Computed values

An ordered monolayer of the carboxylic acid C7H5F9O2 (R-COOH → RCOO* + ½ H2, R = 1H,1H,2H,2H-perfluorohexyl) on clean Au(111) single-crystal surface (molecular coverage 3.43 nm⁻², 1 per periodic cell) was studied in rev-vdW-DF2 (remark: this kind of calculation missed its lab check; such tilts were far too large; without the herringbone reconstruction), where its tail tilt angle θ from the surface normal equals 40 deg.
Within rev-vdW-DF2, an ordered monolayer of the carboxylic acid C12H24O3 (R-COOH → RCOO* + ½ H2, R = 11-hydroxyundecyl) on bare Ir(111) (3.93 molecules per nm², 1 per cell) (remark: this kind of calculation missed its lab check; such tilts were far too large) is found to have a tail tilt angle θ from the surface normal of 49 deg.
An ordered monolayer of the amine C12H27N (R-NH2 → RNH2*, R = dodecyl) on clean Al(111) single-crystal surface (molecular coverage 3.63 nm⁻², 1 per periodic cell) was studied in rev-vdW-DF2 (remark: this kind of calculation missed its lab check; such tilts were far too large), where its tail tilt angle θ from the surface normal equals 49 deg.
Within rev-vdW-DF2, an ordered monolayer of the thiol C11H25NS (R-SH → RS* + H*, R = 11-aminoundecyl, H* on a surface anion) on bare rutile SnO$_2$(110) (molecular coverage 2.33 nm⁻², 1 per periodic cell) (remark: this kind of calculation missed its lab check; sensitive to the slab's thickness; such tilts were far too large) is found to have a tail tilt angle θ from the surface normal of 66 deg.
Within rev-vdW-DF2, an ordered monolayer of the phosphonic acid C4H11O3P (R-PO(OH)2 → RPO3H* + H*, R = butyl, H* on a surface anion) on bare tetragonal SrTiO3(001), TiO2-ended (molecular coverage 3.3 nm⁻², 1 per periodic cell) (remark: this kind of calculation missed its lab check; such tilts were far too large) is found to have a tail tilt angle θ from the surface normal of 66 deg.
Within rev-vdW-DF2, an ordered monolayer of the phosphonic acid C12H24F3O3P (R-PO(OH)2 → RPO3H* + ½ H2, R = 12,12,12-trifluorododecyl) on bare Pt(111) (3.75 molecules per nm², 1 per cell) (remark: this kind of calculation missed its lab check; such tilts were far too large) is found to have a tail tilt angle θ from the surface normal of 47 deg.
An ordered monolayer of the carboxylic acid C19H38O2 (R-COOH → RCOO* + ½ H2, R = octadecyl) on adsorbate-free RuAl(110) (molecular coverage 3.99 nm⁻², 1 per periodic cell) was studied in rev-vdW-DF2 (remark: this kind of calculation missed its lab check; r2SCAN+rVV10's magnetism here may be an artefact; such tilts were far too large), where its tail tilt angle θ from the surface normal equals 46 deg.